formula & system & functional & remark & bond dissociation energy at 0 K [eV] \\
\hline
gas-phase dissociation c-C4H2F4 → C4HF4 (SMILES FC1(F)[C]=CC1(F)F) + H & parent molecule: 3,3,4,4-tetrafluorocyclobutene & PBE0-D3(BJ)//ωB97X-D3(BJ) & not checked against measurements & 4.84 \\
CF$_3$CH$_2$CHF$_2$ → CF$_3$CH$_2$CHF + F (gas phase) & parent molecule: 1,1,1,3,3-pentafluoropropane & ωB97M-V//ωB97X-D3(BJ) & not checked against measurements & 5.11 \\
BI$_2$ → BI + I (gas phase) & - & CCSD(T)//ωB97X-D3(BJ) & not checked against measurements & 1.98 \\
gas-phase dissociation TeH(OEt) → Te(OEt) + H & - & ωB97M-V//ωB97X-D3(BJ) & not checked against measurements & 2.60 \\
the gas-phase dissociation Ni(OMe) → Ni + OCH3 & - & PBE0-D3(BJ)//ωB97X-D3(BJ) & not checked against measurements & 2.56 \\
gas-phase dissociation SiF(NMe2) → SiF + NMe2 & - & PBE0-D3(BJ)//ωB97X-D3(BJ) & not checked against measurements & 4.03 \\
gas-phase dissociation AlCpH → AlCp + H & - & ωB97M-V//ωB97X-D3(BJ) & not checked against measurements & 1.04 \\
the gas-phase dissociation CF2=CFCH=CH2 → CH2CCFCF2 + H & parent molecule: 1,1,2-trifluoro-1,3-butadiene & B2GP-PLYP-D3(BJ)//ωB97X-D3(BJ) & not checked against measurements & 4.46 \\
the gas-phase dissociation AlH2(PH3) → AlH(PH3) + H & - & ωB97M-V//ωB97X-D3(BJ) & not checked against measurements & 2.23 \\
the gas-phase dissociation TMDSO → (CH3)2SiHOSi(CH3)2 + H & parent molecule: 1,1,3,3-tetramethyldisiloxane & r2SCAN-D4//ωB97X-D3(BJ) & not checked against measurements & 3.81 \\
cleavage of the Sn(OAc)–OAc bond in gas-phase Sn(OAc)$_2$ & - & PBE0-D3(BJ)//ωB97X-D3(BJ) & not checked against measurements & 3.97 \\
the gas-phase dissociation RhCp(CO)(NCMe) → RhCp(CO) + MeCN & NCMe: acetonitrile & B2GP-PLYP-D3(BJ)//ωB97X-D3(BJ) & not checked against measurements; a ground state's spin is unsure & 1.49 \\
GeH$_3$I → GeH$_2$I + H (gas phase) & - & r2SCAN-D4//ωB97X-D3(BJ) & not checked against measurements & 3.30 \\
Li(allyl)(g) → Li(g) + allyl(g) & - & r2SCAN-D4//ωB97X-D3(BJ) & not checked against measurements & 1.97 \\
the gas-phase dissociation IMe → C5H7N2 (SMILES [CH2]n1[c-][n+](C)cc1) + H & parent molecule: 1,3-dimethylimidazol-2-ylidene & ωB97M-V//ωB97X-D3(BJ) & not checked against measurements & 4.04 \\
gas-phase dissociation TaCl(OMe) → Ta(OMe) + Cl & - & r2SCAN-D4//ωB97X-D3(BJ) & not checked against measurements; a ground state's spin is unsure & 5.71 \\